Simulation summary

With optB88-vdW//rev-vdW-DF2, we obtain for dissociation of adsorbed SiH$_{2}$I$_{2}$ into SiH$_{2}$I* and I* on Si-terminated TiSi$_{2}$(111) (C54 structure) bearing 5.9 I atoms per nm² (1.36 nm² cell) (remark: not checked against measurements; the surface itself rearranges; the layer has a lower arrangement that the search missed) a reaction energy at infinite separation of the adsorbed species of 0.15 eV.

Calculations on the etch step *HfF5 + HF(g) → *HfF5-F + H (on 1 O) (HF splitting its H-F bond) on a-HfO$_{2}$ surface, F surface density 6.7 nm⁻² (at a site where one Hf atom starts bonded to F at 1.89, F at 2.06, F at 2.09, F at 2.15, F at 2.16, O at 1.96 Å, 1.19 nm² cell) with r2SCAN+rVV10 (remark: not checked against measurements; an adsorbed atom ends beneath the surface; one patch of a glass that a learned potential made; one site of one small amorphous model; the surface is metastable, as it has a lower form) yield a reaction energy of the same dissociation from separated reactants to the lowest-energy product found (bonding may differ from the equation) of -0.89 eV.

With HSE06 on r2SCAN geometries, we obtain for an O atom (neighbours Ga at 1.90 Å (which has 3 O), Ga at 1.99 Å (6 O), Ga at 2.01 Å (4 O), Ga at 2.24 Å (5 O); 2.77 Å from the defect) at an O vacancy holding one H (charge 0; as H on metal; the missing O was bonded to 3 Ga; nearest metals Ga at 2.0 Å, Ga at 2.1 Å, Ga at 2.1 Å, Ga at 3.0 Å and Ga at 3.2 Å) in a-Ga$_{2}$O$_{3}$ (remark: not checked against measurements; a learned potential made the glass; this form is never the stable one in HSE06) an isotropic ¹⁷O hyperfine constant a$_{iso}$ of -59.1 MHz, a smallest-magnitude principal value of the ¹⁷O hyperfine tensor of -47.0 MHz, a ¹⁷O hyperfine coupling A$_{yy}$ (intermediate-magnitude principal value) of -47.2 MHz and a principal ¹⁷O hyperfine coupling constant of largest magnitude of -83.2 MHz.

Calculations on an ordered alloy with Be on 1 of 16 Ge sites in Ge (Fd-3m) (neutral Ge15Be cell of symmetry F-43m, in shear on (111) along [11-2], other stresses relaxed) with DFT (PBEsol) yield a true (Cauchy) shear stress when sheared by 21% of 4.55 GPa, a true (Cauchy) shear stress when sheared by 24.5% of 4.78 GPa, a true (Cauchy) shear stress when sheared by 28% of 4.77 GPa, a true (Cauchy) shear stress when sheared by 31.5% of 4.76 GPa, a true (Cauchy) shear stress when sheared by 33.4% of 4.79 GPa and a true (Cauchy) shear stress when sheared by 35% of 4.79 GPa.

With DFT (r2SCAN), we obtain for VN (Fm$\bar{3}$m) (in shear on (111) along [11-2], other stresses relaxed) (remark: in r2SCAN the structure is unstable, or nearly so, even before it's strained) a length of the most stretched V–N bond at 17.5% shear strain of 2.133 Å, a length of the most stretched V–N bond at 21% shear strain of 2.156 Å, a length of the most stretched V–N bond at 24.5% shear strain of 2.182 Å, a length of the most stretched V–N bond at 28% shear strain of 2.211 Å, a length of the most stretched V–N bond at 31.5% shear strain of 2.243 Å and a length of the most stretched V–N bond at 35% shear strain of 2.277 Å.

With PBE0-D3(BJ) on r2SCAN+rVV10 geometries, we obtain for the reaction B-N + HBr → B-Br + H-N of one molecule with one B-N bond in SiBCN glass (H atomic fraction 8%, model stoichiometry Si$_{28}$B$_{24}$N$_{54}$C$_{8}$H$_{10}$) (at one 1.45 Å bond picked for a low transition state, with the attacked B bonded to 3 N, and the leaving N to 1 H and 2 B at angles of 104° and 118° to the bond) (remark: the glass is a bond-switching model; this glass's gap and easiest reactions may be those of defects; the molecule splits at another bond first; the attacked bond doesn't fully break) a calculated HOMO–LUMO gap of the product cell at Γ of 4.12 eV.

With rev-vdW-DF2, we obtain for cyclo[C(CH$_{2}$CH$_{3}$)(SiI)CHCHCHCH]* + * → cyclo[C(CH$_{2}$CH$_{3}$)(Si)CHCHCHCH]* + I* on Ni/Si-terminated NiSi(010), Miller indices referred to axes with b < a < c (remark: not checked against measurements) a reaction energy at infinite separation of the adsorbed species of -0.12 eV.

Calculations on bond cleavage in CH$_{3}$CH(CH$_{3}$)OH* yielding CH$_{3}$CH(CH$_{2}$)OH* and H* on the (111) facet of Rh after preadsorption of 1.9 C5H4Et per nm² (1.57 nm² cell) with harmonic transition-state theory on rev-vdW-DF2 (remark: this method missed its lab check on clean surfaces' barriers; any barrier to entering the layer is left out; may be too fast, as any rise to the separated fragments isn't counted) yield a common logarithm of the reaction probability per surface collision from the gas phase at 300 °C, layer blocking not included of -4.0.

With DFT (PBEsol), we obtain for a 6-atom Fe cluster on monolayer WS2 (lowest form found, unreacted with the surface) (remark: the same calculation in r2SCAN+rVV10 missed its lab check) a binding energy per atom relative to isolated adatoms (positive = bound) of 1.09 eV, a binding energy of one atom to the rest of the adsorbed cluster, relative to an isolated adatom (positive if bound) of 2.07 eV, an excess energy per atom relative to the bulk metal of 2.00 eV and a binding energy per atom relative to free atoms (positive = bound) of 3.66 eV.

Calculations on C incorporated on the O sublattice in sapphire (Al$_{2}$O$_{3}$) (neutral, 2 unpaired electrons, 1e20 defects/cm³) with HSE06 (partly with r2SCAN force constants) + T-matrix and Boltzmann transport (remark: the same calculation in r2SCAN missed its lab check; leaves out scattering by the defect's spin or reorientation) yield a lattice thermal conductivity perpendicular to the c axis at 300 K of 34.6 W m-1 K-1 and a lattice contribution to the thermal conductivity in the c direction at 300 K of 36.0 W m-1 K-1.

With r2SCAN+rVV10, we obtain for the band of the O-H stretch of hydrogen-bonded OH bonded to Si (one mode per cell) at the reacting site before the step O-H* + O-MoO2Cl* → (O)2MoO2* + HCl (earlier: MoO2Cl2 binds at O-H and loses Cl as HCl) on Si(100)-(2×1) with 0.5 ML OH and 0.5 ML H (one of each on every dimer, OH all on one side of the row) (1.2 nm² cell) a ν̃_harm of 3566 cm⁻¹ and an ω$_{harm}$ (D in place of H) of 2598 cm⁻¹.

Calculations on a P vacancy near the interface of Al2O3 on In-terminated InP(001) (7.9 Å into the InP from interface 2, the lower cation-terminated (001) face of InP against Al2O3, at a site bonded to 4 In, Fermi level at the VBM of InP, against black P) with HISS (remark: one site in one model; not checked against measurements) yield an E^f (q = +3) of 1.07 eV, an E^f (q = +2) of 1.72 eV, an E^f (q = +1) of 2.11 eV, an E^f (q = 0) of 3.49 eV and an E^f (q = -1) of 4.69 eV.

With DFT (r2SCAN), we obtain for In at the Σ5 (310)[001] symmetric tilt grain boundary in fcc Ir (substituting on the most compressed Ir site, one solute atom per 0.94 nm²) (remark: this method missed its lab check) a solute binding energy relative to a substitutional site in bulk Ir, negative if bound of -0.11 eV.

Calculations on (100) cleavage through a layer of substitutional Ti on Cu sites in Cu (Fm$\bar{3}$m) (3.92 Ti per nm² or 1 per 4 primitive cells of the plane, neutral cell, cut between atomic planes 1.79 Å apart) with DFT (r2SCAN) yield a decohesion stress at 0.25 Å opening without atomic relaxation of 17.8 GPa, a decohesion stress at 0.45 Å opening without atomic relaxation of 22.7 GPa, a decohesion stress at 0.65 Å opening without atomic relaxation of 23.7 GPa, a decohesion stress at 0.9 Å opening without atomic relaxation of 21.8 GPa, a decohesion stress at 1.4 Å opening without atomic relaxation of 14.1 GPa and a decohesion stress at 2.2 Å opening without atomic relaxation of 5.40 GPa.

Calculations on ZnO (wurtzite), Cd content 25% of cation sites ((0001) film at 0% biaxial strain, one quasi-random Zn36Cd12O48 cell) with DFT (PBEsol) (remark: not checked against measurements; the gap is narrow, which makes responses unsure) yield a k$_{t}$^2 of 8.3 %.

With DFT (r2SCAN), we obtain for a Ga atom (bonded to 4 O; 3.88 Å from the defect) at interstitial H (charge -1; as H on metal; nearest metals Ga at 1.5 Å, Ga at 2.6 Å, Ga at 2.7 Å, In at 2.8 Å and Ga at 3.1 Å) in amorphous In-Ga oxide (In:Ga = 1:5) (remark: such values missed their lab check; a learned potential made the glass; usually not the lowest form at this charge; includes a lasting rearrangement of the glass) a ⁷¹Ga QCC (C_Q) of -16.7 MHz and an electric field gradient asymmetry parameter of 0.40.

Calculations on an O atom (bonded to 4 Zn; 3.08 Å from the defect) at interstitial H (charge -1; as H on metal; nearest metals Zn at 1.6 Å, Zn at 1.7 Å, Zn at 2.4 Å, Zn at 2.4 Å and Zn at 3.0 Å) in amorphous gallium zinc oxide with an atomic Ga:Zn ratio of 1:5 with LAK on r2SCAN geometries (remark: such values missed their lab check; a learned potential made the glass; usually not the lowest form at this charge; the sign means little, as η is near 1) yield a C_Q (e²qQ/h) of ¹⁷O of 2.22 MHz.

With DFT (r2SCAN), we obtain for HfN (Fm$\bar{3}$m) (in shear on (111) along [11-2], other stresses relaxed) a modulus of rigidity at low strain of 199 GPa.

Calculations on gaseous SiMe3(OH) (name: hydroxytrimethylsilane) with binary-encounter-Bethe (BEB) theory on G0W0 levels//ωB97X-D3(BJ) (remark: this method missed its lab check) yield a peak electron-impact TICS of 14.7 Å².

With r2SCAN+rVV10, we obtain for the reaction O-WF5* + MeNH2 → O-WF4(NHMe)* + HF (co-reactant's ligand exchange; following O-H* + WF6 → O-WF5* + HF; the grafted W is bonded to one O of the surface) on α-cristobalite SiO$_{2}$(101) at a hydroxyl coverage of 4.9 nm⁻² (one OH per silanol Si) (1.63 nm² cell) a shift in the cell's dipole toward the vacuum after the step and purge of any gaseous product, referenced to the pre-step surface of -0.08 e Å.

With HISS, we obtain for indium interstitial close to the amorphous HfO$_{2}$/amorphous In$_{3}$GaZn$_{2}$O$_{8}$ interface (0.7 Å into the amorphous In3GaZn2O8 from interface 1, bonded to 5 O at charge +3, bonded to 1 Hf + 3 O + 1 Zn at charge +1) (remark: one site in one model; the same calculation in HSE06 missed its lab check) an effective correlation energy U_eff at charge state +2 of -1.11 eV.

With DFT (r2SCAN), we obtain for Sn at the coincidence interface of Ir(111) with β-Si3N4(0001) (substituting on the most open Ir site, one solute atom per 1.60 nm², matched at 25:3 surface cells, rotated by 30°, Si3N4 strained by 3.2% and 3.2%) (remark: not checked against measurements; an idealized interface, with no sites tried inside the Si3N4) a solute binding energy relative to a substitutional site in bulk Ir, negative if bound of -1.39 eV.

With HSE06 on r2SCAN geometries, we obtain for the recoil ejection of O from the surface of fluorinated anatase TiO2(001), with 4.7 terminal F per nm² (kick along the outward normal to the O atom, which has 2 O-Ti bonds to the surface and lies 0.91 Å below the highest atom, 1.28 nm² cell at 0 K) (remark: not checked against measurements) a ΔE for removal of neutral O to infinity (all atoms frozen) of 8.33 eV.

With RPBE//r2SCAN+rVV10, we obtain for the ligand transfer F* + HBr → Br* + HF, which hands Br to a top Ga atom (originally bonded to 5 F) on five-coordinate site of GaF$_{3}$(01$\bar{1}$2) (2.01 nm² cell) (remark: not checked against measurements) a ΔE$_{rxn}$ (separated reactants → separated products) of 0.02 eV, an E(adsorbed products) − E(separated reactants) of -0.66 eV and an E$_{des}$(product) of 0.67 eV.